DFT results

When a Ga atom (bonded to 5 O at 1.84 to 2.06 Å) in amorphous InGaZnO_x (In/Ga/Zn molar ratio 5/1/3) (defect-free, quenched sample 4) is calculated with r²SCAN (remark: such values missed their lab check; a learned potential made the glass), the C_Q (e²qQ/h) of ⁷¹Ga is -14.5 MHz and the asymmetry parameter η of the electric field gradient tensor is 0.31. We ran LAK on r2SCAN geometries on a Ga atom (bonded to 5 O; 3.83 Å from the defect) at interstitial H (charge -1; as a hydroxyl; nearest metals In at 2.6 Å, Ga at 2.6 Å, In at 2.8 Å, In at 2.8 Å and In at 3.1 Å) in a-InGaO (In:Ga = 3:1) (remark: such values missed their lab check; a learned potential made the glass; it may ionize in a larger cell; metals trap two of the electrons, and in HSE06 such forms are almost never as stable as charge +1; includes a lasting rearrangement of the glass) and found that its C_Q (e²qQ/h) of ⁷¹Ga is -13.8 MHz. We ran rev-vdW-DF2//r2SCAN+rVV10 on the reaction O-H* + SiMe3(NEt2) → O-SiMe3* + HNEt2 (first ligand exchange) on hydroxylated α-Al2O3(0001), with 15.3 bridging OH per nm² (1.37 nm² cell) (remark: r2SCAN+rVV10 missed its lab check on barriers) and found that its activation energy from the adsorbed state is 2.08 eV, its transition state energy with respect to the isolated reactants is 1.37 eV, its E_b,rev referenced to the adsorbed products is 2.25 eV and its energetic span of the reaction path, desorption included (largest rise from any state to a later one) is 2.08 eV. We ran ωB97X-D3(BJ) on gaseous Ru(allyl)Br(CO)2⁺ (doublet, cation of: (allyl)bromodicarbonylruthenium) and found that its minimum Ru–C distance between central atom and ligand is 1.835 Å, its longest centre–ligand distance r_max(Ru–C) is 2.224 Å, its r(Ru-Br) is 2.340 Å, its smallest bromine–ruthenium–carbon angle is 95 degrees, its largest angle subtended at Ru by Br and C is 105 degrees and its Br-Ru-allyl angle is 133 degrees. When the gas-phase dissociation RhOBr2 → RhOBr + Br is calculated with CCSD(T)//ωB97X-D3(BJ) (remark: not checked against measurements; some of this molecule's thresholds have a large triples correction), the BDE(0 K) is 2.46 eV. When an unsupported (111) nanosheet comprising 2 cationic layers of orthorhombic Pca21-ZrO2 (polar axis c, with 4 H2O taken up on each face per 46 Å² cell) is calculated with r2SCAN+rVV10 (remark: this method missed its lab check; includes the effect of the field from its faces' net charge), the [E(slab + n H2O) − E(bare slab) − n E(H2O)]/n is -1.235 eV. When a vacancy of Ga in zinc-blende GaAs (space group F-43m) (net spin 3 μB at charge 0 and 2 μB at charge -1) is calculated with HSE06 (remark: the spin is unsure; such values missed their lab check), the structural relaxation energy of the q = 0 state from the atomic positions of the q = -1 state is 0.18 eV, the Huang–Rhys factor S for relaxation in charge state 0 from the geometry of charge state -1 is 15, the ħω_eff, charge state q = 0, along the 0/-1 configuration coordinate is 11 meV, the structural relaxation energy of the q = -1 state from the atomic positions of the q = 0 state is 0.28 eV, the Huang–Rhys factor S for relaxation in charge state -1 from the geometry of charge state 0 is 20 and the ħω_eff, charge state q = -1, along the 0/-1 configuration coordinate is 14 meV. When an O vacancy with added 2 F near the interface of Al2O3 on GaN(0001) (0.8 Å into the amorphous Al2O3 from interface 1, the Ga face, (0001), of GaN against Al2O3) is calculated with HISS (remark: one site in one model; a lower structure may be missing; not checked against measurements), the final-minus-initial energy of the passivation reaction, exchanging atoms with molecular F2, at E_F = E_v + E_g/2 of GaN is -8.60 eV and the passivation reaction energy (negative if exothermic) from 2 HF, releasing H2 (Fermi level at mid-gap of GaN) is -2.52 eV. When the gas-phase dissociative electron attachment e⁻ + Cu(NMe2) → Cu + NMe2⁻ is calculated with r2SCAN-D4//ωB97X-D3(BJ) (remark: not checked against measurements), the reaction threshold energy from thermochemistry at 0 K is 1.50 eV. We ran HSE06 ΔSCF on r2SCAN+rVV10 geometries on a C atom (in C13H17HfO; bonded to 3 C and Hf; one of 2 alike) of the adsorbed product of the step O-H* + Hf(MeCp)2Me(OMe) → O-Hf(MeCp)2(OMe)* + CH4 on hydroxylated monoclinic HfO2(-111), with 2.3 terminal OH and 2.3 bridging OH per nm² (coverage 0.76 per nm²) (remark: not checked against measurements; the product may have lower forms) and found that its core-level C 1s binding-energy shift (relative to C bonded to 3 C and Hf in gaseous Hf(MeCp)2Me(OMe)) is -0.04 eV. We ran optB88-vdW//rev-vdW-DF2 on the reaction CH3CCHC* → CH2CCHC* + H* on Ru(10-15) (remark: the same calculation in rev-vdW-DF2 missed its lab check) and found that its reaction barrier measured from the adsorbed reactant is 0.55 eV. We ran RPBE-D3//r2SCAN+rVV10 on F2 adsorbed on fluorinated β-Ga2O3(010), with 2.9 terminal F and 8.7 bridging F per nm² (coverage 0.73 per nm², reacted: split into F (on O) and F (on Ga), 1 F-F bond opened) (remark: not checked against measurements; the surface is metastable, as it has a lower form; other products may be lower) and found that its E_ads for reactive adsorption from the gas phase (negative if exothermic) is -0.92 eV. We ran RPBE on an ordered substitutional alloy with In occupying 1/16 of the Si sites in silicon (space group Fd-3m) (neutral Si15In cell of symmetry F-43m, in shear on (111) along [11-2], other stresses relaxed) and found that its true stress in shear at 21% strain is 5.69 GPa, its true stress in shear at 24.5% strain is 5.98 GPa, its true stress in shear at 28% strain is 6.21 GPa, its true stress in shear at 31.5% strain is 6.19 GPa and its true stress in shear at 35% strain is 5.91 GPa. When the point defect Fe_{La} in hexagonal lanthanum oxide (in its lowest form at each charge) is calculated with HSE06 (remark: not checked against measurements), the (0/+) thermodynamic transition level above the valence band edge is 0.68 eV, the pressure coefficient of the (+1/0) transition level relative to the valence band maximum is -3 meV/GPa and the pressure coefficient of E_C − ε(+1/0) is 9 meV/GPa. When the reaction Cu(hfac)2(g) + 2 Al(C2H5)3(g) → CuAl2(s) + 3/2 CF3CHCHC(CF3)O(g) + 6 C2H4(g) + HCHO(g) + 3/2 CO(g) + 3 HF(g) (hfac: hexafluoroacetylacetonate) is calculated with optB88-vdW//rev-vdW-DF2 (remark: this method missed its lab check, putting depositions too far uphill), the ΔE_el for the reaction is 5.33 eV, the reaction free energy at 200 °C with each gas at 1 bar is -2.50 eV, the reaction free energy at 300 °C with each gas at 1 bar is -3.98 eV and the reaction free energy at 400 °C with each gas at 1 bar is -5.46 eV. When wurtzite AlN with Gd on 8.33% of the cation sites ((0001) film at +1% biaxial strain, one quasi-random Al44Gd4N48 cell) is calculated with LDA (remark: the same calculation in r2SCAN+rVV10 missed its lab check), the high-frequency dielectric constant perpendicular to the c axis is 4.85 and the ε_∞ parallel to c is 5.02. We ran LDA on r2SCAN+rVV10 geometries on a shorted capacitor of wurtzite GaN (0001) between O-ended IrO2(101) electrodes (8 cation planes thick, rutile IrO2 strained to fit the film, single domain) (remark: not checked against measurements; the electrode is strained by up to 5.6%; an interface reacted) and found that its out-of-plane electric field in the film (negative when opposite to the polarization) is 3.3 MV/cm. When the gas-phase dissociation InF3(py)⁺ (in loosely held pieces) → InF3⁺ + pyridine (py: pyridine) is calculated with ωB97M-V//ωB97X-D3(BJ) (remark: not checked against measurements), the ΔE of dissociation at 0 K is 4.11 eV. When the point defect Er_{Ti} in anatase (titanium dioxide) is calculated with HSE06 (remark: this charge state isn't settled), the closest erbium–oxygen distance, charge state +3 is 2.03 Å, the displacement of Er from the lattice site in charge state +3 is 0.58 Å, the closest erbium–oxygen distance, charge state +1 is 2.11 Å, the displacement of Er from the lattice site in charge state +1 is 0.13 Å, the closest erbium–oxygen distance, charge state -1 is 2.12 Å and the displacement of Er from the lattice site in charge state -1 is 0.00 Å. We ran DD-PBE0 + transition-state theory with r2SCAN prefactors on an O vacancy in amorphous In-Zn oxide (In:Zn = 2:1) (168-atom sample no. 5) (remark: a learned potential made the glass; not checked against measurements; corrected for the glass's own relaxation) and found that its activation energy of the defect diffusion coefficient, charge +2, 100–400 °C is 1.07 eV and its log10 D_0 (cm²/s), q = +2, 100–400 °C is -0.3. When the etch step (*O)SiF3 + CHF3(g) → *OCHF2 + SiF4(g) (CHF3 breaking the last Si-O back bond; once the site has reacted with 1 HF) on α-quartz SiO2(0001) with 9.7 geminal silanols per nm² (1.44 nm² cell) is calculated with RPBE//r2SCAN+rVV10 (remark: not checked against measurements), the E(separated products) − E(separated reactants) is -0.29 eV. When the Pd3Si-terminated Fe2P-type Pd2Si(0001) / 7 atomic planes of N-terminated rock-salt TiN(111) / Pd3Si-terminated Fe2P-type Pd2Si(0001) junction (listed from the bottom up, matched at 3:13:3 surface cells, strained by up to 2.6%, each crystal's close-packed rows turned from the last one's by 7° then 7°, the two leads twinned) is calculated with r²SCAN (remark: an idealized interface), the net Bader charge per unit area of the lower Pd2Si is 4.8 e/nm², the electrons lost per unit area by the TiN (Bader analysis, negative if gained) is -9.6 e/nm² and the areal net Bader charge of the upper Pd2Si is 4.8 e/nm². We ran HSE06 on r2SCAN geometries on a Zn atom (neighbours O at 1.95, 1.96 and 1.97 Å; nearest metal Zn at 2.79 Å; 2.14 Å from the defect) at an O vacancy holding one H (charge 0; as H on metal; the missing O was bonded to 1 In and 2 Zn; nearest metals Zn at 1.8 Å, In at 1.9 Å, Zn at 2.1 Å, Zn at 2.5 Å and Zn at 3.2 Å) in low-density a-InGaZnO4 model with ρ = 5.24 g·cm⁻³ (remark: a learned potential made the glass; this form is never the stable one in HSE06) and found that its site-projected s spin magnetisation (PAW sphere) is 0.008 electrons, its α minus β p-electron population in the atom's PAW sphere is 0.017 electrons and its l = 2 spin population in the atom's PAW augmentation sphere is 0.010 electrons. We ran r²SCAN on the V_Al–S complex in tetragonal titanium aluminide (space group P4/mmm) (S next to 8 Ti and 4 Al, including the vacancy's formation, S taken from H2S with release of H2, removed Al referred to the pure element) (remark: not checked against measurements; run without spin, though r2SCAN would give the crystal moments) and found that its energy of solution ΔE_sol (ZPE not included) is 0.48 eV and its solution energy E_sol including zero-point energy is 0.37 eV.